Bi₂Te₃ [No. 12]; DFT-HSE06; computed band gap Eg: 0.54 eV; vs observed: Bi2Te3 (rhombohedral): band gap 0.15 eV (approximate)
Ge₂Se₃S [No. 24]; DFT-HSE06; computed band gap Eg: 1.71 eV